r²SCAN predicts that Ge replacing Al at the (112)[1-10] STGB in θ-CuAl2 (Al-site substitution at the loosest site, GB area per solute 0.83 nm²) (remark: not checked against measurements) has a segregation energy from substitutional solution in the CuAl2 bulk (negative when the solute is bound) of -0.04 eV.